1. CF3COOH adsorbed on a bare TiSi2 (C54) (001) slab, non-dissociative adsorption, θ = 0.64 nm⁻²: r2SCAN+rVV10 (remark: not checked against measurements; the thin slab distorts; the surface is metastable, as it has a lower form) Ead (negative values indicate attraction to the surface) -2.68 eV
2. the gas-phase dissociation AuS → Au + S: ωB97M-V//ωB97X-D3(BJ) (remark: not checked against measurements; includes a large, rough spin-orbit shift) bond dissociation energy D_0 2.65 eV
3. alpha-Ta5Si3 (space group I4/mcm), crystal structure from r2SCAN: LAK + Boltzmann transport with a constant mean free path (remark: the same calculation in r2SCAN missed its lab check) ordinary Hall effect (OHE) coefficient in a weak a-axis magnetic field at 295 K (negative for electrons) -4.17 ×10⁻¹⁰ m³/C, 295 K low-field ordinary Hall coefficient (B along c, electrons negative, holes positive) -5.57 ×10⁻¹⁰ m³/C, direction-averaged ordinary low-field Hall coefficient RH at 295 K (negative for electrons) -4.63 ×10⁻¹⁰ m³/C
4. ferroelectric orthorhombic HfO2, Mn interstitial (Mn_i), at the global minimum of its migration energy profile: DFT-PBEsol (remark: a rival form or path lies close; the supercell may bias an open shell's anisotropy; not checked against measurements) lowest eigenvalue of the elastic dipole tensor in charge state 0 (positive for lattice expansion) 9.1 eV, middle principal value of the elastic dipole tensor Pij at q = 0 (positive = expands the crystal) 11.6 eV, largest principal value of the elastic dipole tensor in charge state 0 (positive for lattice expansion) 17.6 eV
5. a parallel bilayer of SnS2 on HfS2 midway between AbC AbC and AbC BcA stacking, sites lettered from the bottom, anions in capitals, strained to a common lattice: rev-vdW-DF2 (remark: not checked against measurements; sensitive to the choice of valence shells) stacking energy relative to AbC AbC 21.95 meV per unit cell, interlayer distance between facing atomic planes 3.095 Å
6. glassy InGaZnO4, O atom (bonded to 3 Ga and 1 Zn; 2.75 Å from the defect) at an O vacancy (charge +2; the missing O was bonded to 1 In, 2 Ga and 1 Zn; nearest metals Ga at 2.3 Å, In at 2.4 Å, Ga at 2.5 Å, Ga at 2.8 Å and Zn at 2.9 Å): DFT-r2SCAN (remark: not checked against measurements; a learned potential made the glass; without the cell's charged background, about 0.2 eV higher per unit of positive charge; with the core hole its sign may differ) initial-state O 1s core-level shift (CLS) from the mean O binding energy in the defect-free film 0.52 eV, initial-state ΔBE(O 1s) vs. the same atom without the defect 0.35 eV
7. interstitial S at the asymmetric 52.2° grain boundary (3 -4 0)/(2 -11 10) (Σ75) in bcc Mo, site ranked 2 of 93 from the most stable by a learned potential, 0.67 solute atoms per nm²: DFT-PBEsol (remark: not checked against measurements) segregation energy E_seg, referenced to the lowest-energy site in bulk Mo (negative means segregation is favorable) -2.71 eV
8. diamond cubic Si, C interstitial next to substitutional Sn (C_i–Sn_Si), charge +1, spin 1/2, about Cs symmetry, nucleus: Si with 4 Si at 2.33 to 2.36 Å, 3.2 Å from the atom with the most spin, mean of 2 alike: r2SCAN on HSE06 geometries (remark: sensitive to the k-mesh; rough, as it's sensitive to the k-mesh; the isotropic part lacks core polarization) isotropic part of the ²⁹Si hyperfine tensor -31.9 MHz, ²⁹Si anisotropic hyperfine parameter b (with A∥ = a + 2b) -5.15 MHz
9. hydroxylated α-cristobalite SiO2(101) (single silanols, 4.9 OH/nm²), O atom (in C7H12HfNO2; bonded to H, O and Hf; donating an H bond to O) of the adsorbed product of the step O-Hf(C5H5)(NMe2)2* + H2O2 → O-Hf(C5H5)(NMe2)(OOH)* + HNMe2 (earlier: HfCp(NMe2)3 binds at O-H and loses NMe2 as HNMe2), adsorbed at an areal density of 0.61/nm²: r2SCAN ΔSCF on r2SCAN+rVV10 geometries (remark: its lab check passed, but had no case like this; the product may have lower forms) O 1s core-level shift excluding final-state screening, relative to the same line of the substrate 1.48 eV
10. bare Ru(0001) slab, N atom (in C2H6N; bonded to 2 C, and to 2 Ru of the surface) of the adsorbed product of the step Ti(NMe2)4 → Ti(NMe2)3* + NMe2*, adsorbed at an areal density of 0.99/nm²: RPBE ΔSCF on r2SCAN+rVV10 geometries (remark: not checked against measurements; the product may have lower forms) N 1s binding energy shift with respect to N bound to 2 C and one Ti in gas-phase TDMAT (work function of the adsorbate-free surface added) 0.58 eV
11. polar Pca2₁ phase of ZrO2 with 6.25 cat.% Al and compensating vacancies on 1.56% of O sites, coherent with the (001) plane of the polar phase at 0% biaxial strain, in its own most stable orientation, one SQS supercell (Zr30Al2O63): DFT (LDA) (remark: not checked against measurements) pseudocubic lattice parameter, shortest axis 5.000 Å, intermediate edge length of the pseudocubic cell 5.018 Å, long-axis lattice parameter of the pseudocubic cell 5.190 Å
12. amorphous SiO2 containing one OH for every six silicon atoms (simulated as Si36O75H6), reaction Si-OH + H2 → Si-H + H2O of one molecule with one Si-OH bond, at one 1.62 Å bond picked as typical, with the attacked Si bonded to 4 O, and the leaving O to 1 H and 1 Si at an angle of 116° to the bond, in the product: r2SCAN+rVV10 (remark: the glass is a bond-switching model) d(Si–H) between the attacked atom and the attacking atom from the molecule 1.46 Å